DFT results

Q: What does r²SCAN give for the (001) surface of IrSbS (Pca2$_{1}$, #29) (S termination above Ir, from the bulk band edges)?
A: The IP is 5.53 eV.

Task: estimate the HSE result for the (010) surface of Cs2Al2As2O7 (Imm2) (ending in AlO over As, from the bulk band edges).
Answer: IP 6.87 eV

Task: estimate the HSE result for the (100) surface of Ba$_{2}$SeO$_{5}$ (I4mm, #107) (2 O termination above Ba$_{2}$SeO, from the bulk band edges).
Answer: IP 6.82 eV

Q: What does HSE give for the (001) surface of KTb$_{2}$CuS$_{4}$ (Cmcm, #63) (half a layer of KCuS termination above S, from the bulk band edges) (remark: 4f levels left out)?
A: The IP is 5.30 eV.

Task: estimate the HSE result for the (010) surface of TeO$_{2}$ (C2/c, #15) (Te termination above 2 O, from the bulk band edges).
Answer: IP 5.81 eV

Q: What does r²SCAN give for the (114) surface of ordered Hf$_{0.5}$Zr$_{0.5}$O$_{2}$ (I4$_{1}$/a, #88) (half a layer of O termination above half a layer of O and HfZr, from the bulk band edges)?
A: The IP is 8.28 eV.

Task: estimate the r²SCAN result for the (120) surface of KGeON (Pca2$_{1}$, #29) (K (out of KGe) termination above O, N, Ge (out of KGe) and K, from the bulk band edges).
Answer: IP 4.13 eV

Q: What does HSE give for the (110) surface of CuWO$_{4}$ (P$\bar{1}$, #2) (O termination above WO, from the bulk band edges)?
A: The IP is 8.88 eV.